Computed values

When K dissolved in cubic Rh [Fm-3m] is calculated with RPBE on r²SCAN geometries (remark: the same calculation in r2SCAN missed its lab check on differences between solutes), the Q_vac (equilibrium, from the most stable site) is 2.65 eV.